DFT results

crystal  system  theory  remark  log10 uptake-rate ratio, Ru(0001) over SiOCH, at 250 °C (lower bound)  log10 uptake-rate ratio, Ru(0001) over SiOCH, at 350 °C (lower bound)  upper limit of log10 of the uptake rate on Ru(0001) over that on SiOCH at 250 °C  upper limit of log10 of the uptake rate on Ru(0001) over that on SiOCH at 350 °C
bare Ru(0001) versus methylated amorphous SiO2 (a model of SiOCH), with 2.8 Si-CH3 and 1.4 OH per nm²  initial uptake of tricarbonyl(2,3-dimethylbutadiene)ruthenium after the inhibitor 3-hexyne (100 Pa; a full layer wherever it stays), precursor at 10 Pa  transition-state theory on rev-vdW-DF2//r2SCAN+rVV10 (no better than guessing on published processes)  this method missed its lab check on sticking probabilities; first steps on ideal surfaces, not a film's selectivity; one patch of a glass that a learned potential made; the limits are for a further step that takes 1 s or no time; the slab may have a lower form; this approach missed its lab check on selectivity; uptake on Ru(0001) is rough; uptake on SiOCH may be too low  -10.3  -8.6  -7.8  -6.2